DFT-r2SCAN gives Cl substituting for Sc at the Σ3 (112)[1-10] symmetric tilt grain boundary in L12 Al3Sc (substituting on the most open Sc site, one solute atom per 1.64 nm²) (remark: not checked against measurements) a segregation energy from substitutional solution in the Al₃Sc bulk (negative when the solute is bound) of -2.00 eV.